LDA on r2SCAN+rVV10 geometries gives an unsupported (101) nanosheet comprising 8 cationic layers of orthorhombic Pca21-ZrO2 (polarization along c, H2O adsorbed on both sides, 5 per side per 37 Å² surface cell) (remark: the same calculation in r2SCAN+rVV10 missed its lab check; includes the effect of the field from its faces' net charge; it may have no barrier to the lower form; only metastable) a ΔE_ads per H2O vs. the bare slab (exothermic if negative) of -1.488 eV. HSE06 on r2SCAN+rVV10 geometries gives an unsupported (001) nanosheet comprising 6 cationic layers of orthorhombic Pca21-HfO2 (polar axis c, with 1 × (3 O replaced by 2 N) on each face per 26 Å² cell, faces named by its polarization as cut) (remark: not checked against measurements; the film left that phase as it relaxed, and what it became depends on the search; rough, as the bare film leaves this phase) a reaction energy per 3 O replaced by 2 N in the bare film, consuming NH3 and releasing H2O (negative if favorable) of 5.260 eV. r2SCAN+rVV10 gives a T-phase (P42/nmc) Hf0.5Zr0.5O2 (110) film with 4 layers of metal ions and vacuum on both sides (2 H2O adsorbed on each side of the slab per 26 Å² cell, Hf and Zr on alternating planes, indexed to a 3.6 × 3.6 × 5.2 Å bulk cell) (remark: this method missed its lab check; the bare film was held to its symmetry) a ΔE_ads per H2O vs. the bare slab (exothermic if negative) of -2.163 eV.